Computed values

[r2SCAN+rVV10 shifted to the HSE06 gap] (NH4)2S2O5 [Pnma]: refractive index at long wavelengths = 1.68, electronic permittivity = 2.82, refractive index at 589 nm = 1.70, birefringence at long wavelengths = 0.057, birefringence at 589 nm = 0.068, Abbe number = 37
[r2SCAN] barium strontium fluoride (BaSr2F8) [No. 8]: nearest neighbours (F–F) = 1.95 Å, nearest neighbours (Sr–F) = 2.37 Å, nearest neighbours (Ba–F) = 2.65 Å